Simulation summary

3C-SiC (space group F-43m) doped with 1.8×10²¹ cm⁻³ N occupying 3.7% of the Si sites (periodic array of neutral dopants, at the undoped r2SCAN lattice, a competing form, site symmetry -43m) was studied in DFT (r2SCAN) (remark: not checked against measurements), where its energy relative to the preferred configuration with 3m site symmetry equals 0.30 eV, its average bond length around N equals 1.785 Å and its displacement Δr of N relative to the host lattice site equals 0.00 Å. Within DFT (r2SCAN), germanium-doped 4H-SiC (P6_3mc) with [Ge_C] = 7.6×10²⁰ cm⁻³ (1.56% of that sublattice) (periodic array of neutral dopants, site beside 4 Si (quasi-cubic), at the undoped r2SCAN lattice, a competing form, moved to the site beside 4 Si (hexagonal), site symmetry 3m) (remark: not checked against measurements) is found to have an energy relative to the preferred configuration with 3m site symmetry of 0.01 eV, an average bond length around Ge of 2.160 Å, a smallest first-neighbour distance around germanium of 2.156 Å, a longest first-neighbour distance around the germanium atom of 2.174 Å and a displacement Δr of Ge relative to the host lattice site of 0.00 Å. 4H-SiC (P63mc) with a substitutional In concentration of 1.0×10²¹/cm³ (2.08% of Si lattice sites) (periodic array of neutral dopants, site beside 4 C (hexagonal), at the undoped r2SCAN lattice, a competing form, moved to the site beside 4 C (quasi-cubic), site symmetry 3m) was studied in DFT (r2SCAN) (remark: not checked against measurements), where its energy relative to the preferred configuration with 3m site symmetry equals 0.05 eV, its average bond length around In equals 2.126 Å, its smallest first-neighbour distance around indium equals 2.123 Å, its longest first-neighbour distance around the indium atom equals 2.127 Å and its displacement Δr of In relative to the host lattice site equals 0.01 Å. InGaZnO<sub>4</sub> in the R3m structure with 6.25% Se occupancy of the O positions (dopant density 3.1×10²¹ cm⁻³) (crystal with Ga and Zn in separate layers, periodic array of neutral dopants, site beside 1 Ga and 3 Zn, at the undoped r2SCAN lattice, a competing form, moved to the site beside 1 Zn and 3 In, site symmetry 3m) was studied in DFT (r2SCAN) (remark: not checked against measurements), where its energy relative to the preferred configuration with 3m site symmetry equals 0.08 eV, its average bond length around Se equals 2.417 Å, its smallest first-neighbour distance around selenium equals 2.204 Å, its longest first-neighbour distance around the selenium atom equals 2.488 Å and its displacement Δr of Se relative to the host lattice site equals 0.28 Å.